DFT results

[r²SCAN] Li2HgGeSe4 (space group Pc): electronic permittivity by r2SCAN = 5.92
[DFT-LDA] Mn2RhO6 (space group C2/m): largest atomic moment = 2.00 μB, magnetisation = 0.00 T, size of the spin polarisation at Fermi level = 0.0 %, lead of parallel spins over the best other order = -28 meV per magnetic atom
[r²SCAN] CrV2O7 (space group P-1): density = 2.77 g/cm³, energy above competing phases = 41 meV/atom, cohesive energy = 5.62 eV/atom
[GGA-PBE] MgAuIn (space group P-62m): shear modulus = 22 GPa, Young's modulus = 59 GPa